We ran a fit to the RPA's screening (on r2SCAN's bands) on TlPF₆ (Pa-3, No. 205) and found that its inverse screening length μ is 1.36 Å⁻¹.
When TlInS2 (C2/c) is calculated with a fit to the RPA's screening (on r2SCAN's bands), the inverse screening length μ is 1.17 Å⁻¹.
When Zn₃H₂Cl₄ (Fdd2, No. 43) is calculated with a fit to the RPA's screening (on r2SCAN's bands), the inverse screening length μ is 1.19 Å⁻¹.
When Cu2ZnB2S5 (P1) is calculated with a fit to the RPA's screening (on r2SCAN's bands), the inverse screening length μ is 1.35 Å⁻¹.
When NaScS2 (R-3m) is calculated with a fit to the RPA's screening (on r2SCAN's bands), the inverse screening length μ is 1.25 Å⁻¹.
We ran a fit to the RPA's screening (on r2SCAN's bands) on Li₂P₂S₆ (C2/m, No. 12) and found that its inverse screening length μ is 1.22 Å⁻¹.
When NaCuSe (P4/nmm, No. 129) is calculated with a fit to the RPA's screening (on r2SCAN's bands), the inverse screening length μ is 1.21 Å⁻¹.
When Tl₂CdF₄ (I4/mmm, No. 139) is calculated with a fit to the RPA's screening (on r2SCAN's bands), the inverse screening length μ is 1.26 Å⁻¹.
We ran a fit to the RPA's screening (on r2SCAN's bands) on NaAl3P2Se2 (P-4m2) and found that its inverse screening length μ is 1.16 Å⁻¹.
When BeCO₃ (P4₁22, No. 91) is calculated with a fit to the RPA's screening (on r2SCAN's bands), the inverse screening length μ is 1.43 Å⁻¹.
We ran a fit to the RPA's screening (on r2SCAN's bands) on Rb₄SnCl₆ (R-3c, No. 167) and found that its inverse screening length μ is 1.21 Å⁻¹.
When Li₆BiH₂I (P6₃/mmc, No. 194) is calculated with a fit to the RPA's screening (on r2SCAN's bands), the inverse screening length μ is 1.11 Å⁻¹.
When RbCdP (P-6m2, No. 187) is calculated with a fit to the RPA's screening (on r2SCAN's bands), the inverse screening length μ is 1.14 Å⁻¹.
When Ba₂NCl (R-3m, No. 166) is calculated with a fit to the RPA's screening (on r2SCAN's bands), the inverse screening length μ is 1.25 Å⁻¹.
We ran a fit to the RPA's screening (on r2SCAN's bands) on Mg₂HgF₆ (C2/m, No. 12) and found that its inverse screening length μ is 1.40 Å⁻¹.
We ran a fit to the RPA's screening (on r2SCAN's bands) on BiInTe₃ (P3m1, No. 156) and found that its inverse screening length μ is 1.12 Å⁻¹.
We ran a fit to the RPA's screening (on r2SCAN's bands) on stibnite Sb₂S₃ and found that its inverse screening length μ is 1.24 Å⁻¹.
When Li₂BeH₄ (R-3, No. 148) is calculated with a fit to the RPA's screening (on r2SCAN's bands), the inverse screening length μ is 1.05 Å⁻¹.
When Ca2PbCl6 (R-3m) is calculated with a fit to the RPA's screening (on r2SCAN's bands), the inverse screening length μ is 1.24 Å⁻¹.
We ran a fit to the RPA's screening (on r2SCAN's bands) on Ba₂BiScO₆ (Fm-3m, No. 225) and found that its inverse screening length μ is 1.41 Å⁻¹.
When CuSe₂Br (P2₁/c, No. 14) is calculated with a fit to the RPA's screening (on r2SCAN's bands), the inverse screening length μ is 1.19 Å⁻¹.
We ran a fit to the RPA's screening (on r2SCAN's bands) on K2P3 (Fddd) and found that its inverse screening length μ is 1.15 Å⁻¹.
We ran a fit to the RPA's screening (on r2SCAN's bands) on Ba₂ZnP₂ (Ibam, No. 72) and found that its inverse screening length μ is 1.20 Å⁻¹.
We ran a fit to the RPA's screening (on r2SCAN's bands) on LiBeH₃ (P-1, No. 2) and found that its inverse screening length μ is 1.20 Å⁻¹.